[BEEF-vdW] BaSrO4 in C2/m, superlattice, 1/1 stacking: CBM effective mass = 0.63 m_e